Calculated properties

HSE run on rhombohedral NaPCO (R3̄) finished: calculated Eg^dir = 4.126 eV
DFT-LDA run on monoclinic ordered WSe₀.₅STe₀.₅ (Cm), -0.5% uniaxial strain along [001] finished: calculated Eg^dir = 0.726 eV